First-principles data

TbReCo (Imma) by PBEsol, at 300 K with vibrations => vibrationally corrected PBEsol equilibrium volume at 300 K 16.63 Å³ per atom
YThB5 (P21/c, #14) by PBEsol, at 300 K with vibrations => vibrationally corrected PBEsol equilibrium volume at 300 K 12.77 Å³ per atom
Rb2Ba2Mg7Ga4F24 (Fd-3m, #227) by PBEsol, at 300 K with vibrations => vibrationally corrected PBEsol equilibrium volume at 300 K 14.02 Å³ per atom
LaTiSbO6 (P6322, #182) by PBEsol, at 300 K with vibrations => vibrationally corrected PBEsol equilibrium volume at 300 K 13.62 Å³ per atom
TiCoB (Cmcm, #63) by PBEsol, at 300 K with vibrations => vibrationally corrected PBEsol equilibrium volume at 300 K 10.38 Å³ per atom
ScSbO4 (I-4m2, #119) by PBEsol, at 300 K with vibrations => vibrationally corrected PBEsol equilibrium volume at 300 K 13.45 Å³ per atom